Relaxed structures from a DFT study of the aqueous equilibrium [V(H2O)6]³⁺ + C2H4O7P2⁴⁻ ⇌ [V(C2H5O7P2)(OH)(H2O)3]⁻ + 2 H2O; ligand, in any protonation state: 1-hydroxyethane-1,1-diphosphonate

They can include metastable forms and fragments. Learned potentials proposed many of the starting structures.

A dissolved species (2 C, 12 H, 11 O, 2 P and 1 V atoms, charge -1, triplet), relaxed in B3LYP-D4 in a continuum of water:
28
pbc="F F F"
V -0.477 -1.229 -1.236
O 0.794 -1.439 0.219
P 1.836 -0.39 0.745
O 2.717 -0.985 1.816
O 2.535 0.267 -0.436
C 0.822 0.913 1.65
C 1.372 2.317 1.374
O 0.893 0.636 3.057
P -0.944 0.776 1.133
O -1.655 2.175 1.478
O -1.677 -0.276 1.911
O -0.946 0.604 -0.388
H 2.453 2.345 1.576
H 1.208 2.615 0.329
H 0.875 3.046 2.031
O -1.891 -2.172 0.043
O -0.269 -2.759 -2.271
O 0.944 -0.213 -2.413
O -2.088 -0.608 -2.511
H -0.784 -3.532 -1.99
H -2.788 -2.239 -0.32
H 1.675 0.042 -1.756
H -2.276 0.343 -2.449
H 1.363 -0.769 -3.088
H 1.615 -0.013 3.169
H -1.959 -1.585 0.847
H -1.973 -0.799 -3.456
H -1.376 2.93 0.933

A dissolved species (2 C, 12 H, 11 O, 2 P and 1 V atoms, charge -1, triplet), relaxed in B3LYP-D4 in a continuum of water:
28
pbc="F F F"
V 0.904 0.493 1.122
O 0.091 1.216 -0.454
P -1.434 1.025 -0.847
O -2.29 1.171 0.41
O -1.798 1.937 -1.987
C -1.517 -0.752 -1.408
C -1.177 -0.861 -2.9
O -2.87 -1.202 -1.194
P -0.39 -1.874 -0.419
O -1.194 -3.13 -0.185
O 0.931 -2.042 -1.163
O -0.105 -1.135 0.946
H -1.943 -0.339 -3.491
H -0.2 -0.411 -3.122
H -1.152 -1.916 -3.214
O 1.827 -0.118 2.903
O -0.622 1.232 2.321
O 2.45 -0.355 0.012
O 2.114 2.202 1.35
H -2.804 -2.123 -0.877
H 2.707 -0.527 2.854
H 1.311 -0.643 3.537
H -0.494 2.126 2.674
H -1.412 1.274 1.665
H 2.925 0.245 -0.583
H 1.986 -1.057 -0.569
H 2.261 2.74 0.555
H 1.897 2.826 2.063

A dissolved species (2 C, 12 H, 11 O, 2 P and 1 V atoms, charge -1, triplet), relaxed in B3LYP-D4 in a continuum of water:
28
pbc="F F F"
V -1.474 1.091 -0.556
O -1.038 0.265 1.292
P -0.004 -0.835 1.444
O 0.198 -0.973 3.027
O -0.341 -2.154 0.796
C 1.581 -0.195 0.725
C 2.795 -0.933 1.285
O 1.73 1.193 1.023
P 1.456 -0.409 -1.116
O 0.129 0.233 -1.515
O 2.67 0.078 -1.832
O 1.341 -1.998 -1.329
H 2.889 -0.728 2.361
H 2.704 -2.018 1.141
H 3.71 -0.588 0.782
O -3.222 1.562 -0.053
O -0.395 2.567 -0.034
O -2.252 -0.931 -1.061
O -1.934 1.925 -2.471
H -1.473 1.516 -3.221
H -3.163 -1.048 -0.746
H -0.162 3.18 -0.749
H -3.496 1.237 0.818
H 0.976 1.726 0.651
H 0.666 -2.362 -0.702
H -1.72 -1.582 -0.553
H 0.702 -1.757 3.307
H -2.874 1.94 -2.714

A dissolved species (2 C, 10 H, 10 O, 2 P and 1 V atoms, charge -1, triplet), relaxed in B3LYP-D4 in a continuum of water:
25
pbc="F F F"
V 1.383 -0.214 -0.562
O 0.039 1.166 -1.248
P -1.394 1.135 -0.682
O -2.476 0.849 -1.665
O -1.704 2.491 0.086
C -1.232 -0.135 0.659
C -2.555 -0.679 1.159
O -0.456 -1.173 -0.039
P -0.1 0.505 2.012
O 1.275 0.49 1.243
O -0.106 -0.451 3.171
O -0.527 1.936 2.31
H -2.385 -1.489 1.884
H -3.161 -1.062 0.326
H -3.119 0.12 1.664
O 1.409 -0.659 -2.676
O 3.053 0.993 -0.967
O 2.353 -1.791 -0.353
H 3.682 1.116 -0.237
H 1.497 -1.598 -2.906
H 1.947 -2.475 0.202
H -0.388 -1.975 0.51
H 0.621 -0.336 -3.145
H -1.242 2.485 0.995
H 3.586 0.751 -1.743

A dissolved species (2 C, 12 H, 11 O, 2 P and 1 V atoms, charge -1, triplet), relaxed in B3LYP-D4 in a continuum of water:
28
pbc="F F F"
V 1.486 -0.339 0.623
O 0.646 0.397 -1.035
P -0.671 1.227 -1.101
O -1.002 1.7 -2.49
O -0.636 2.327 -0.021
C -1.996 0.026 -0.571
C -1.962 -1.261 -1.399
O -3.276 0.672 -0.685
P -1.763 -0.351 1.216
O -0.3 -0.792 1.357
O -2.764 -1.307 1.768
O -1.955 1.072 1.929
H -1.027 -1.815 -1.242
H -2.804 -1.911 -1.118
H -2.047 -1.021 -2.47
O 1.607 -2.259 -0.287
O 1.351 1.576 1.488
O 2.565 -0.937 2.027
O 3.289 0.159 -0.425
H -3.377 0.976 -1.602
H -1.499 1.767 1.374
H 2.507 -2.608 -0.393
H 1.204 -2.308 -1.17
H 2.161 2.107 1.434
H 0.644 2.06 0.958
H 2.464 -0.474 2.873
H 3.149 0.786 -1.154
H 4.005 0.531 0.116

A dissolved species (2 C, 12 H, 11 O, 2 P and 1 V atoms, charge -1, triplet), relaxed in B3LYP-D4 in a continuum of water:
28
pbc="F F F"
V 0.962 0.296 1.099
O -0.956 0.469 1.079
P -1.81 0.87 -0.185
O -3.281 0.907 0.153
O -1.217 2.141 -0.783
C -1.635 -0.528 -1.422
C -1.574 0.04 -2.845
O -2.801 -1.367 -1.295
P -0.149 -1.603 -1.086
O 0.953 -0.568 -0.605
O -0.485 -2.541 0.073
O 0.289 -2.278 -2.358
H -1.643 -0.782 -3.573
H -2.412 0.733 -3.02
H -0.635 0.582 -3.02
O 3.079 0.191 1.127
O 0.696 -1.52 2.076
O 1.125 2.183 0.241
O 1.186 1.147 2.988
H -3.469 -0.834 -0.821
H 3.494 -0.17 0.326
H 3.499 -0.265 1.876
H 1.507 -2.001 2.306
H 0.206 -2.078 1.367
H 0.247 2.313 -0.265
H 1.85 2.308 -0.392
H 1.928 1.746 3.175
H 1.044 0.611 3.785

A dissolved species (2 C, 14 H, 12 O, 2 P and 1 V atoms, charge -1, triplet), relaxed in B3LYP-D4 in a continuum of water:
31
pbc="F F F"
V 1.834 -0.302 -0.275
O 0.064 0.014 -1.117
P -1.094 0.942 -1.462
O -1.575 0.883 -2.873
O -0.694 2.46 -1.127
C -2.421 0.542 -0.252
C -2.94 -0.881 -0.481
O -3.47 1.502 -0.476
P -1.826 0.784 1.501
O -1.203 -0.593 1.965
O -0.758 1.877 1.492
O -3.056 1.064 2.316
H -2.132 -1.621 -0.41
H -3.398 -0.953 -1.478
H -3.705 -1.129 0.272
O 1.041 -1.412 1.138
O 3.71 -0.632 0.729
O 1.903 -2.147 -1.389
O 1.711 1.423 0.856
O 2.92 0.431 -1.639
H -0.613 2.556 -0.142
H -3.995 1.547 0.343
H 1.541 -1.454 1.967
H -0.279 -0.891 1.582
H 4.477 -0.567 0.137
H 3.816 -1.468 1.212
H 2.753 -2.354 -1.811
H 1.68 -2.921 -0.846
H 2.299 1.446 1.627
H 0.774 1.605 1.191
H 2.637 0.248 -2.548

A dissolved species (2 C, 10 H, 10 O, 2 P and 1 V atoms, charge -1, triplet), relaxed in B3LYP-D4 in a continuum of water:
25
pbc="F F F"
V -1.35 0.499 -0.727
O 0.196 1.378 0.56
P 1.292 0.698 -0.31
O 2.577 1.43 -0.519
O 0.459 0.371 -1.592
C 1.636 -0.935 0.514
C 2.122 -1.985 -0.489
O 2.599 -0.74 1.561
P 0.069 -1.487 1.327
O -1.037 -1.253 0.291
O 0.158 -2.857 1.903
O -0.137 -0.438 2.53
H 2.394 -2.908 0.044
H 3.011 -1.614 -1.023
H 1.347 -2.221 -1.23
O -1.678 2.366 -1.702
O -2.454 -0.363 -1.935
O -2.677 1.105 0.731
H 3.395 -0.345 1.168
H -0.104 0.472 2.142
H -2.55 2.777 -1.582
H -1.031 3.056 -1.481
H -2.835 0.187 -2.638
H -2.523 0.756 1.626
H -2.879 2.05 0.831

A dissolved species with 12 outer waters (2 C, 36 H, 23 O, 2 P and 1 V atoms, charge -1, triplet), relaxed in B3LYP-D4 in a continuum of water:
64
pbc="F F F"
V -0.529 -0.498 -1.068
O 0.849 -0.913 0.297
P 1.962 0.068 0.795
O 2.972 -0.625 1.674
O 2.561 0.817 -0.399
C 1.095 1.295 1.898
C 1.968 2.539 2.091
O 0.881 0.648 3.169
P -0.581 1.727 1.218
O -0.784 3.28 1.374
O -1.662 1.011 1.972
O -0.534 1.398 -0.284
H 2.976 2.242 2.418
H 2.064 3.115 1.163
H 1.526 3.188 2.861
O -1.988 -1.103 0.29
O -0.599 -2.194 -1.919
O 0.944 0.181 -2.4
O -2.031 0.276 -2.307
H -0.84 -2.954 -1.341
H -2.864 -1.37 -0.098
H 1.702 0.447 -1.811
H -1.833 1.164 -2.69
H 1.264 -0.557 -2.976
H 1.741 0.289 3.45
H -2.124 -0.413 0.98
H -2.417 -0.323 -2.981
H -0.324 3.876 0.678
O 0.189 -3.164 1.711
H 0.455 -2.384 1.167
H -0.217 -2.74 2.506
O -1.345 -4.317 -0.216
H -0.865 -3.943 0.567
H -2.281 -4.132 -0.046
O 2.307 3.306 -1.456
H 2.139 3.12 -2.392
H 2.352 2.416 -1.026
O -4.182 -2.04 -0.951
H -3.847 -2.1 -1.876
H -4.939 -1.436 -0.996
O -1.23 2.859 -2.522
H -0.873 2.547 -1.66
H -0.446 3.03 -3.065
O -0.626 -1.662 3.855
H -0.136 -0.864 3.56
H -1.56 -1.358 3.889
O 5.205 1.505 -0.322
H 4.249 1.251 -0.336
H 5.24 2.336 -0.817
O 0.329 4.785 -0.387
H -0.327 4.888 -1.095
H 1.06 4.246 -0.799
O 2.878 -3.199 2.589
H 2.973 -2.268 2.274
H 1.947 -3.394 2.353
O 1.396 -2.182 -3.69
H 1.046 -2.235 -4.592
H 0.621 -2.374 -3.094
O -3.152 -0.439 3.725
H -2.682 0.205 3.147
H -3.371 0.054 4.529
O -2.841 -2.072 -3.389
H -1.956 -2.279 -2.985
H -2.904 -2.577 -4.213

A dissolved species with 12 outer waters (2 C, 36 H, 23 O, 2 P and 1 V atoms, charge -1, triplet), relaxed in B3LYP-D4 in a continuum of water:
64
pbc="F F F"
V -0.854 -0.53 -0.945
O 0.576 -1.194 0.258
P 1.766 -0.342 0.824
O 2.809 -1.252 1.441
O 2.295 0.594 -0.259
C 1.039 0.704 2.198
C 1.918 1.937 2.428
O 1.034 -0.01 3.432
P -0.692 1.198 1.715
O -0.936 2.696 2.147
O -1.687 0.305 2.426
O -0.78 1.144 0.186
H 2.963 1.629 2.582
H 1.879 2.63 1.581
H 1.572 2.464 3.327
O -2.292 -1.345 0.379
O -1.036 -2.027 -2.088
O 0.606 0.282 -2.228
O -2.381 0.512 -1.938
H -1.298 -2.879 -1.669
H -3.206 -1.292 0.057
H 1.383 0.442 -1.611
H -2.256 1.495 -2.012
H 0.901 -0.396 -2.891
H 0.469 -0.815 3.398
H -2.262 -0.825 1.222
H -2.563 0.146 -2.839
H -0.711 3.37 1.405
O -0.391 4.283 0.189
H 0.487 3.965 -0.132
H -1.015 4 -0.515
O -4.336 1.077 2.587
H -3.385 0.83 2.528
H -4.426 1.831 1.986
O -0.051 -3.581 1.328
H 0.847 -3.916 1.558
H 0.152 -2.705 0.911
O 2.627 -3.893 1.956
H 2.722 -2.926 1.746
H 3.173 -4.348 1.298
O 1.029 -1.891 -3.785
H 0.709 -1.814 -4.696
H 0.229 -2.131 -3.245
O -1.515 -4.488 -0.803
H -0.994 -4.261 0.008
H -2.426 -4.598 -0.49
O -0.806 -2.093 3.565
H -0.611 -2.693 2.81
H -1.325 -1.359 3.177
O 0.503 2.898 -3.163
H 1.094 3.191 -2.433
H 0.488 1.925 -3.026
O 1.968 3.241 -0.828
H 2.117 2.297 -0.562
H 2.811 3.695 -0.68
O -2.504 -1.058 -4.156
H -3.343 -1.525 -4.284
H -1.998 -1.599 -3.497
O -1.898 3.193 -1.988
H -2.506 3.753 -2.495
H -1.048 3.176 -2.509
O 5.29 -0.349 2.068
H 5.699 -0.112 1.223
H 4.38 -0.657 1.824

A dissolved species with 12 outer waters (2 C, 36 H, 23 O, 2 P and 1 V atoms, charge -1, triplet), relaxed in B3LYP-D4 in a continuum of water:
64
pbc="F F F"
V -1.524 0.111 -0.213
O -0.815 -0.859 1.483
P 0.447 -1.703 1.654
O 0.882 -1.648 3.176
O 0.345 -3.138 1.213
C 1.8 -0.886 0.677
C 3.165 -1.477 1.029
O 1.843 0.511 0.956
P 1.404 -1.177 -1.109
O -0.051 -0.751 -1.325
O 2.392 -0.547 -2.04
O 1.491 -2.765 -1.276
H 3.407 -1.239 2.075
H 3.178 -2.567 0.905
H 3.94 -1.04 0.382
O -3.117 0.661 0.703
O -0.403 1.595 0.255
O -2.537 -1.73 -0.778
O -2.295 0.949 -1.971
H -1.656 1.355 -2.629
H -3.348 -1.872 -0.221
H -0.188 2.275 -0.416
H -3.008 0.757 1.662
H 0.981 0.976 0.693
H 1.022 -3.214 -0.529
H -1.977 -2.51 -0.642
H 0.998 -0.697 3.515
H -2.992 1.621 -1.787
O -4.282 2.495 -0.841
H -3.936 1.9 -0.12
H -3.985 3.385 -0.599
O 3.092 2.134 -1.936
H 2.835 1.184 -1.99
H 3.533 2.208 -1.06
O 1.321 0.872 3.752
H 0.497 1.381 3.54
H 1.825 0.941 2.916
O 4.072 2.065 0.68
H 3.291 1.488 0.854
H 3.902 2.875 1.184
O 0.711 3.366 -1.648
H 1.623 2.974 -1.737
H 0.833 4.326 -1.604
O 1.131 0.066 -4.495
H 1.659 -0.109 -3.686
H 0.406 -0.596 -4.432
O -4.664 -1.593 0.883
H -4.346 -0.662 0.797
H -4.189 -1.883 1.695
O -0.986 -1.661 -3.804
H -0.781 -1.368 -2.889
H -1.835 -1.242 -4.01
O -2.876 -2.043 2.98
H -3.053 -1.482 3.75
H -2.164 -1.576 2.486
O -0.606 2.081 -3.672
H -0.112 2.633 -3.021
H 0.049 1.411 -3.986
O -0.87 2.241 2.835
H -0.807 3.201 2.953
H -0.716 2.085 1.864
O 2.067 -5.062 2.156
H 1.462 -4.348 1.842
H 2.517 -4.678 2.922

A dissolved species with 12 outer waters (2 C, 36 H, 23 O, 2 P and 1 V atoms, charge -1, triplet), relaxed in B3LYP-D4 in a continuum of water:
64
pbc="F F F"
V -1.298 0.184 -0.658
O -1.046 -0.624 1.234
P 0.131 -1.43 1.77
O 0.081 -1.249 3.336
O 0.187 -2.88 1.348
C 1.684 -0.624 1.156
C 2.909 -1.134 1.915
O 1.631 0.791 1.314
P 1.801 -1.037 -0.646
O 0.436 -0.741 -1.269
O 2.955 -0.358 -1.318
O 2.039 -2.618 -0.682
H 2.845 -0.811 2.964
H 2.977 -2.228 1.889
H 3.824 -0.712 1.476
O -3.086 0.766 -0.262
O -0.344 1.729 -0.089
O -2.098 -1.719 -1.338
O -1.524 0.903 -2.613
H -1.173 0.36 -3.353
H -3.09 -1.713 -1.341
H -0.03 2.345 -0.793
H -3.25 0.887 0.694
H 0.879 1.195 0.773
H 1.389 -3.058 -0.078
H -1.83 -2.458 -0.769
H 0.659 -1.873 3.895
H -2.366 1.336 -2.855
O 2.096 1.368 -3.364
H 2.452 0.816 -2.631
H 1.473 0.765 -3.812
O 0.667 3.402 -2.061
H -0.157 3.649 -2.539
H 1.114 2.711 -2.602
O -1.121 2.993 2.204
H -0.858 2.585 1.339
H -0.379 2.755 2.803
O -4.73 -1.139 -1.166
H -5.117 -0.872 -2.013
H -4.266 -0.327 -0.82
O -1.784 4.248 -3.128
H -1.843 4.201 -4.094
H -2.5 3.655 -2.805
O 1.547 -2.859 4.753
H 1.043 -3.215 5.5
H 1.65 -3.617 4.119
O 5.581 -1.002 -0.84
H 5.973 -1.122 -1.717
H 4.636 -0.782 -1.017
O 0.147 -0.667 -4.01
H 0.323 -0.947 -3.083
H 0.041 -1.481 -4.525
O 1.705 -4.654 2.727
H 1.196 -5.47 2.846
H 1.128 -4.064 2.179
O -3.731 2.483 -2.187
H -3.624 1.914 -1.373
H -4.664 2.434 -2.44
O -2.886 0.891 2.663
H -2.257 0.214 2.334
H -2.349 1.715 2.6
O 1.071 2.012 3.704
H 1.359 1.511 2.902
H 1.771 2.664 3.855
